Crystal	System	Method	Remark	Result
formation of Mo(PF₃)₃* and N* from MoN(PF₃)₃* on the Mo/N-terminated β-Mo₂N(001) slab	-	optB88-vdW//rev-vdW-DF2	this method puts whole depositions too far uphill; the program warned about an electronic state	reaction energy at infinite separation of the adsorbed species -0.31 eV
otherwise Cl-covered Si(001)-2×1	reaction F* + H* → HF(g) (recombinative desorption) at the two atoms of one dimer (Si-F and Si-H), 2.36 nm² cell	r²SCAN+rVV10	not checked against measurements	reaction energy to the separated products 3.24 eV; reaction energy to the bound products, pre-desorption 2.71 eV; desorption energy E_des of the gaseous product 0.53 eV
splitting of chemisorbed HCHO into adsorbed HCO and a hydrogen adatom on Al-terminated NiAl(100)	-	optB88-vdW//rev-vdW-DF2	not checked against measurements	reaction energy at infinite separation of the adsorbed species -0.35 eV
the reaction AlH2(Me-amd)* → AlH2* + Me-amd* on Al-terminated Ni2Al3(10-11)	Me-amd: N,N'-dimethylacetamidinate	optB88-vdW//rev-vdW-DF2	this method puts whole depositions too far uphill	reaction energy at infinite separation of the adsorbed species 0.18 eV
hydroxylated rutile SnO2(110), with 4.7 terminal OH and 4.7 bridging OH per nm²	reaction O-H* + GaCl3 → O-GaCl2* + HCl (first ligand exchange), 1.29 nm² cell	r²SCAN+rVV10	not checked against measurements; sensitive to the slab's thickness	reaction energy from separated reactants to separated products -0.44 eV; reaction energy at the most stable site found, from separated reactants to separated products -0.85 eV; energy change from separated reactants to products still adsorbed on the surface -0.86 eV; E_des of the gaseous product 0.42 eV
Ti(CH₃)(ads) → Ti(CH₂)(ads) + H(ads) on C54-TiSi₂(131) (Si/Ti termination, a < b < c)	-	RPBE//rev-vdW-DF2	this method puts whole depositions too far uphill	reaction energy at infinite separation of the adsorbed species 0.74 eV
H elimination from adsorbed cyclo[CH(SiH₃)CHCHCHCH] to cyclo[CH(SiH₂)CHCHCHCH]* and H* on the NiSi(010) surface terminated by both Ni and Si (axes b < a < c)	-	optB88-vdW//rev-vdW-DF2	not checked against measurements	reaction energy at infinite separation of the adsorbed species -0.47 eV
a-SiC:H with 42 at.% H (modeled as Si₄₀C₄₄H₆₀)	reaction Si-CH3 + CH3OH → Si-OCH3 + CH4 of one molecule with one Si-CH3 bond, for cleavage of one typical Si–C bond of length 1.86 Å, Si center bound to 4 C, departing C bound to 3 H and 1 Si, angles at C of 107°, 113° and 114° to the bond	r²SCAN+rVV10	this method missed its lab check on reaction energies; the glass is a bond-switching model	reaction energy (relative to the gas-phase molecule and pristine glass, by-product in the gas phase, negative if exothermic) -1.31 eV
a-GeSe₂	reaction Ge-Se + HF → Ge-F + H-Se of one molecule with one Ge-Se bond, one bond chosen as representative, 2.41 Å long, coordination 4 Se at the attacked Ge and 2 Ge at the leaving Se, angle at that Se 103°	r²SCAN on r²SCAN+rVV10 geometries	the same calculation in r2SCAN+rVV10 missed its lab check on reaction energies; a learned potential made the glass; includes a lasting rearrangement of the glass	net reaction energy E_rxn (reference: molecule in vacuum and empty glass matrix, negative values favorable) 0.53 eV
otherwise clean Ge(111)-2×2 with adatoms	reaction Cl* + H* → HCl(g) (recombinative desorption) at an adatom and the nearest rest atom (Ge-Cl and Sn-H), lateral cell area of 1.66 nm²	RPBE//r²SCAN+rVV10	not checked against measurements	ΔE_rxn (separated products) 0.55 eV; E_rxn, adsorbed final state, no desorption 0.54 eV; E_des of the gaseous product 0.01 eV
Rh(111) + 4.0 Br nm⁻² (terrace)	etch step *RhBr2 + *Br → RhBr3(g) (the Rh is an adatom, and takes Br from the terrace), A = 0.99 nm² per surface cell	r²SCAN+rVV10	not checked against measurements; r2SCAN+rVV10's magnetism here may be an artefact	energy of reaction to the adsorbed products, desorption energy not included -0.01 eV
the reaction Hf(N(CH3)2)3(NH2)* + H* → Hf(N(CH3)2)2(NH2)* + HN(CH3)2* on Hf/N-terminated HfN(100)	-	rev-vdW-DF2	this method puts whole depositions too far uphill	reaction energy at infinite separation of the adsorbed species 1.11 eV
reaction SiH4* → SiH3* + H* on Si-terminated tetragonal MoSi2(112) precovered with 3.6 (Cp) per nm²	lateral cell area: 1.65 nm²	RPBE//rev-vdW-DF2	not checked against measurements; the layer rearranges into a higher form than its reference, and a lower one may exist; the search may have missed a lower arrangement of the layer	reaction energy at infinite separation of the adsorbed species 0.22 eV
reaction Al(dmap)I* → AlI* + dmap* on Al/Cu-terminated η2-CuAl(001) (axes b < c < a)	dmap: 1-dimethylamino-2-propoxide	RPBE//rev-vdW-DF2	this method puts whole depositions too far uphill	reaction energy at infinite separation of the adsorbed species 0.54 eV
the reaction Cu(CF3C(O)CC(CF3)O)(cod)* → Cu(cod)* + CF3C(O)CC(CF3)O* on Cu(111)	cod: 1,5-cyclooctadiene	RPBE//rev-vdW-DF2	this method puts whole depositions too far uphill	reaction energy at infinite separation of the adsorbed species -0.39 eV
uncovered monoclinic HfO₂(1̄11)	reaction TiCl3* → TiCl2* + Cl* (further dissociation; following TiCl4 → TiCl3* + Cl*; the grafted Ti is bonded to two O of the surface), lateral cell area of 1.31 nm²	rev-vdW-DF2//r²SCAN+rVV10	not checked against measurements	E_rxn -0.06 eV
GaN(0001) with 0.75 ML Cl (relative to top-layer Ga)	ligand transfer Cl* + Al(CH3)3 → CH3* + AlCl(CH3)2, which hands CH3 to a top Ga atom (originally bonded to 3 N and 2 Cl), A = 1.05 nm² per surface cell	rev-vdW-DF2//r²SCAN+rVV10	not checked against measurements; other bonds change too; the polar slab has an unscreened field	reaction energy from the separated reactants to the separated products -0.59 eV; desorption energy (E_des) of the gas-phase product 0.20 eV
the reaction Ti(HN(CH3)2)(N(CH3)2)Cp(NH)* → Ti(N(CH3)2)Cp(NH)* + HN(CH3)2* on N/Ti-terminated TiN(100)	-	optB88-vdW//rev-vdW-DF2	this method puts whole depositions too far uphill	reaction energy at infinite separation of the adsorbed species -1.46 eV
surface reaction Al(N(CH₃)₂)[MeC(NMe)2]* → Al(N(CH₃)₂)* + MeC(NMe)2* on RuAl(110) terminated by Al and Ru	Me-amd: N,N'-dimethylacetamidinate	rev-vdW-DF2	this method puts whole depositions too far uphill	reaction energy at infinite separation of the adsorbed species 0.34 eV
hydroxylated Al₂O₃(0001) of the α phase, with 15.3 bridging OH groups per nm²	reaction O-H* + Mg(EtCp)2 → O-Mg(EtCp)* + EtCpH (first ligand exchange), lateral cell size 1.37 nm²	RPBE//r²SCAN+rVV10	not checked against measurements	reaction energy from separated reactants to separated products -0.68 eV; reaction energy from separated reactants to separated products at the most favorable site found -0.52 eV; relative energy of the adsorbed product state before desorption (separated reactants = 0) -0.03 eV; desorption energy E_des of the gaseous product -0.65 eV
amorphous Hf2Si2O5N2	reaction Si-O + H2 → Si-H + H-O of one molecule with one Si-O bond, at one 1.66 Å bond picked as typical, with the attacked Si bonded to 2 O and 2 N, and the leaving O to 1 Si and 2 Hf at angles of 92° and 97° to the bond	r²SCAN+rVV10	this method missed its lab check on reaction energies; a learned potential made the glass; other bonds change too; the search is unsure in glasses with a metal	net reaction energy E_rxn (reference: molecule in vacuum and empty glass matrix, negative values favorable) 1.82 eV
HCN(ads) → CN(ads) + H(ads) on Ir(111) with a preadsorbed CN density of 6.8 nm⁻²	lateral cell area: 1.03 nm²	optB88-vdW//rev-vdW-DF2	not checked against measurements; the layer rearranges into a higher form than its reference, and a lower one may exist; the search may have missed a lower arrangement of the layer	reaction energy at infinite separation of the adsorbed species 1.33 eV
CH₃OH* + Br* → CH₃O* + HBr* over Mo(321) at an Br precoverage of 6.3 per nm²	lateral cell area: 1.11 nm²	rev-vdW-DF2	not checked against measurements	reaction energy at infinite separation of the adsorbed species 0.69 eV
β-Si₃N₄(0001) with a mixed termination of 6.0 NH₂ nm⁻² and 6.0 NH nm⁻²	etch step (*N)2(*NH)SiCl + HF(g) + H2O(g) → (*N)2SiClF···*NH2 + H2O(g) (HF adding across the Si-N back bond (to *NH), with H2O as the proton's relay), 1.50 nm² slab model	HSE06-D3(BJ)//r²SCAN+rVV10 with a CCSD(T) cluster correction	not checked against measurements; other bonds change too	reaction energy from separated reactants to separated products -0.89 eV